| Compound | Space group | Functional | Result |
|---|---|---|---|
| TiZrSe$_{3}$Te | P3m1 | rVV10 | elastic stiffness constant C$_{33}$ 44.26 GPa; elastic stiffness constant C$_{44}$ 11.65 GPa; ν$_{VRH}$ 0.245 |
| AuHf$_{5}$ | P4/mmm | vdW-DF3-opt1 | elastic stiffness constant C$_{33}$ 162.4 GPa; elastic stiffness constant C$_{44}$ 76.99 GPa; ν$_{VRH}$ 0.308; v$_{L}$ (polycrystal) 3.642 km s⁻¹; S-wave velocity of the polycrystalline material 1.917 km s⁻¹; Debye temperature (elastic) 232.9 K |
| Bi$_{3}$Ga$_{2}$In | I$\bar{4}$m2 | PBEsol | elastic stiffness constant C$_{33}$ 55.52 GPa; elastic stiffness constant C$_{44}$ 22.54 GPa; ν$_{VRH}$ 0.309; v$_{L}$ (polycrystal) 2.945 km s⁻¹; S-wave velocity of the polycrystalline material 1.548 km s⁻¹; Debye temperature (elastic) 159.5 K |
| SnMoW | I4/mmm | HSE06 | elastic stiffness constant C$_{33}$ 300.7 GPa; elastic stiffness constant C$_{44}$ 91.25 GPa; ν$_{VRH}$ 0.250; v$_{L}$ (polycrystal) 5.208 km s⁻¹; S-wave velocity of the polycrystalline material 3.006 km s⁻¹; Debye temperature (elastic) 375.9 K |
| scheelite-type AgIO$_{4}$ | - | PBEsol | elastic stiffness constant C$_{33}$ 65.39 GPa; elastic stiffness constant C$_{44}$ 9.52 GPa; ν$_{VRH}$ 0.400; v$_{L}$ (polycrystal) 3.516 km s⁻¹; S-wave velocity of the polycrystalline material 1.438 km s⁻¹; Debye temperature (elastic) 203.2 K |
| CuIn3N2S2 | P-4m2 | HSE12s | elastic stiffness constant C$_{33}$ 123.4 GPa; elastic stiffness constant C$_{44}$ 48.72 GPa; ν$_{VRH}$ 0.329; v$_{L}$ (polycrystal) 5.167 km s⁻¹; S-wave velocity of the polycrystalline material 2.608 km s⁻¹; Debye temperature (elastic) 331.4 K |
| ordered InP$_{0.875}$As$_{0.125}$ | R3m | PBEsol | elastic stiffness constant C$_{33}$ 121.7 GPa; elastic stiffness constant C$_{44}$ 27.55 GPa; ν$_{VRH}$ 0.292; H$_{V}$ (empirical estimate) 4.757 GPa; v$_{L}$ (polycrystal) 4.686 km s⁻¹; S-wave velocity of the polycrystalline material 2.540 km s⁻¹ |
| Sc8CuRuRh2 | I4/mmm | PBEsol | elastic stiffness constant C$_{33}$ 70.11 GPa; elastic stiffness constant C$_{44}$ 45.12 GPa; ν$_{VRH}$ 0.349; v$_{L}$ (polycrystal) 4.582 km s⁻¹; S-wave velocity of the polycrystalline material 2.206 km s⁻¹; Debye temperature (elastic) 275.7 K |
| NbZr$_{2}$C$_{2}$N | I4/mmm | PBEsol | elastic stiffness constant C$_{33}$ 613.0 GPa; elastic stiffness constant C$_{44}$ 163.8 GPa; direction-averaged Drude plasma frequency 6.214 eV; ab-plane unscreened plasma frequency 6.077 eV; c-axis Drude plasma frequency 6.480 eV; ρ × λ (directional average) 9.613 10⁻¹⁶ Ω m² |
| Mo$_{2}$HfTi$_{2}$ | R$\bar{3}$m | PBEsol | elastic stiffness constant C$_{33}$ 260.0 GPa; elastic stiffness constant C$_{44}$ 61.94 GPa; direction-averaged Drude plasma frequency 4.071 eV; ab-plane unscreened plasma frequency 3.500 eV; c-axis Drude plasma frequency 5.020 eV; ρ × λ (directional average) 9.559 10⁻¹⁶ Ω m² |
| Al$_{3}$Ti$_{4}$ | P6/mmm | LDA | elastic stiffness constant C$_{33}$ 257.0 GPa; elastic stiffness constant C$_{44}$ 97.09 GPa; ν$_{VRH}$ 0.187; v$_{L}$ (polycrystal) 7.988 km s⁻¹; S-wave velocity of the polycrystalline material 4.956 km s⁻¹; Debye temperature (elastic) 655.4 K |
| Ga$_{2}$Pt$_{2}$LuSr | P$\bar{3}$m1 | PBEsol | elastic stiffness constant C$_{33}$ 92.18 GPa; elastic stiffness constant C$_{44}$ 26.10 GPa; direction-averaged Drude plasma frequency 5.023 eV; ab-plane unscreened plasma frequency 5.803 eV; c-axis Drude plasma frequency 2.887 eV; ρ × λ (directional average) 13.07 10⁻¹⁶ Ω m² |